Calculated properties

Cu2ZnGeTe4 (I-42m), -0.75% [100] uniaxial strain / HISS / theoretical lowest direct bandgap 0.925 eV / energy relative to the unstrained structure 0.230 meV atom⁻¹ / uniaxial stress (tension positive) -0.359 GPa